SiBr2Cl [C2/m, monoclinic] was studied in perturbation theory (r2SCAN), where its high-frequency dielectric constant ε_∞ used in the AMSET calculation equals 2.9.